Computed values

compound; case; theory; remark; result
In-substituted wurtzite GaN (8.33% cation-site substitution); (0001) film, -2% epitaxial strain, one Ga44In4N48 SQS supercell; DFT (LDA); not checked against measurements; "clamped static relative permittivity perpendicular to the c axis 9.51; κ33 (static, fixed strain) 10.78"
wurtzite Ga0.75Sc0.25N with compensating vacancies on 2.08% of the cation sites and compensating vacancies on 2.08% of the N sites; stress-free, one quasi-random Ga35Sc12N47 cell; r2SCAN+rVV10; not checked against measurements; "clamped static relative permittivity perpendicular to the c axis 10.48; κ33 (static, fixed strain) 12.71"
wurtzite Al0.67Sc0.33N with C on 4.17% of the anion sites and O on 4.17% of the anion sites; stress-free, one quasi-random Al32Sc16C2N44O2 cell; DFT-r2SCAN; -; "clamped static relative permittivity perpendicular to the c axis 9.61; κ33 (static, fixed strain) 14.09"
wurtzite AlN with Si on 4.17% of the cation sites and C on 4.17% of the anion sites; stress-free, one quasi-random Al46Si2C2N46 cell; DFT (LDA); -; "clamped static relative permittivity perpendicular to the c axis 8.24; κ33 (static, fixed strain) 9.79"
Y-substituted wurtzite AlN (16.7% cation-site substitution); (0001) film, 0% epitaxial strain, one Al40Y8N48 SQS supercell; DFT-PBEsol; not checked against measurements; "clamped static relative permittivity perpendicular to the c axis 9.68; κ33 (static, fixed strain) 12.12"
wurtzite-structure AlN containing 8.33 at.% zinc and 8.33 at.% hafnium relative to total cations; (0001) film, -1% epitaxial strain, one Al40Zn4Hf4N48 SQS supercell; DFT-r2SCAN; not checked against measurements; "clamped static relative permittivity perpendicular to the c axis 8.43; κ33 (static, fixed strain) 11.13"
wurtzite-structure AlN containing 8.33 at.% calcium and 8.33 at.% silicon relative to total cations; (0001) film, -2% epitaxial strain, one Al40Ca4Si4N48 SQS supercell; DFT (LDA); not checked against measurements; "clamped static relative permittivity perpendicular to the c axis 8.44; κ33 (static, fixed strain) 10.10"
wurtzite GaN with Mg on 16.7% of the cation sites and Si on 16.7% of the cation sites; (0001) film at 0% biaxial strain, one quasi-random Ga32Mg8Si8N48 cell; DFT (LDA); not checked against measurements; "clamped static relative permittivity perpendicular to the c axis 9.71; κ33 (static, fixed strain) 10.71"
Ga-substituted wurtzite AlN (83.3% cation-site substitution); σ = 0, single SQS configuration, Ga40Al8N48; DFT-r2SCAN; -; "clamped static relative permittivity perpendicular to the c axis 9.27; κ33 (static, fixed strain) 10.31"
Zn-substituted wurtzite BeO (4.17% cation-site substitution); σ = 0, single SQS configuration, Be46Zn2O48; DFT-r2SCAN; not checked against measurements; "clamped static relative permittivity perpendicular to the c axis 6.92; κ33 (static, fixed strain) 7.70; in-plane optical dielectric constant (perpendicular to c) 2.99; high-frequency relative permittivity ε∞ along c 3.05"